[HSE06+SOC] hexagonal antiperovskite Ba3SbN, valence-band holes: thermoelectric power at 600 K and a carrier density of 1e+18 cm⁻³ = 466 μV/K, thermoelectric power at 600 K and a carrier density of 1e+19 cm⁻³ = 277 μV/K, thermoelectric power at 600 K and a carrier density of 1e+20 cm⁻³ = 130 μV/K, thermoelectric power at 600 K and a carrier density of 1e+21 cm⁻³ = 68 μV/K
[HSE06+SOC] CaSnV2O8 (space group C2/m, monoclinic), n-type carriers: thermoelectric power at 600 K and a carrier density of 1e+18 cm⁻³ = -771 μV/K, thermoelectric power at 600 K and a carrier density of 1e+19 cm⁻³ = -572 μV/K, thermoelectric power at 600 K and a carrier density of 1e+20 cm⁻³ = -374 μV/K, thermoelectric power at 600 K and a carrier density of 1e+21 cm⁻³ = -177 μV/K
[r2SCAN+SOC] Cu3NbSe3S (space group R3m, rhombohedral), n-type carriers: thermoelectric power at 600 K and a carrier density of 1e+18 cm⁻³ = -699 μV/K, thermoelectric power at 600 K and a carrier density of 1e+19 cm⁻³ = -500 μV/K, thermoelectric power at 600 K and a carrier density of 1e+20 cm⁻³ = -304 μV/K, thermoelectric power at 600 K and a carrier density of 1e+21 cm⁻³ = -122 μV/K
[HSE06+SOC] Ba2GaSnP (space group P21/m), holes: thermoelectric power at 600 K and a carrier density of 1e+18 cm⁻³ = 114 μV/K, thermoelectric power at 600 K and a carrier density of 1e+19 cm⁻³ = 220 μV/K, thermoelectric power at 600 K and a carrier density of 1e+20 cm⁻³ = 122 μV/K, thermoelectric power at 600 K and a carrier density of 1e+21 cm⁻³ = 36 μV/K
[r2SCAN+SOC] MgAl2Te2Se2 (space group C2, monoclinic), valence-band holes: thermoelectric power at 600 K and a carrier density of 1e+18 cm⁻³ = 696 μV/K, thermoelectric power at 600 K and a carrier density of 1e+19 cm⁻³ = 498 μV/K, thermoelectric power at 600 K and a carrier density of 1e+20 cm⁻³ = 304 μV/K, thermoelectric power at 600 K and a carrier density of 1e+21 cm⁻³ = 120 μV/K
[r2SCAN+SOC] SnGeO4 (space group I4_1md, tetragonal), valence-band holes: thermoelectric power at 600 K and a carrier density of 1e+18 cm⁻³ = 638 μV/K, thermoelectric power at 600 K and a carrier density of 1e+19 cm⁻³ = 441 μV/K, thermoelectric power at 600 K and a carrier density of 1e+20 cm⁻³ = 249 μV/K, thermoelectric power at 600 K and a carrier density of 1e+21 cm⁻³ = 96 μV/K
[HSE06+SOC] GaVO4 (space group Cmcm), holes: thermoelectric power at 600 K and a carrier density of 1e+18 cm⁻³ = 685 μV/K, thermoelectric power at 600 K and a carrier density of 1e+19 cm⁻³ = 487 μV/K, thermoelectric power at 600 K and a carrier density of 1e+20 cm⁻³ = 294 μV/K, thermoelectric power at 600 K and a carrier density of 1e+21 cm⁻³ = 138 μV/K
[HSE06+SOC] Ca2HfZrN4 (space group P2/m, monoclinic), n-type carriers: thermoelectric power at 600 K and a carrier density of 1e+18 cm⁻³ = -562 μV/K, thermoelectric power at 600 K and a carrier density of 1e+19 cm⁻³ = -365 μV/K, thermoelectric power at 600 K and a carrier density of 1e+20 cm⁻³ = -179 μV/K, thermoelectric power at 600 K and a carrier density of 1e+21 cm⁻³ = -53 μV/K